[optB88-vdW//rev-vdW-DF2] CH3OH adsorbed on Al-terminated γ-TiAl(110) (remark: the same calculation in rev-vdW-DF2 missed its lab check): E_ads (negative if bound) = -0.74 eV, formation energy referenced to gas-phase CH4, H2O and H2 = 0.41 eV